FrHCl2 (Immm) by r2SCAN+rVV10 → formation energy -1.47 eV atom⁻¹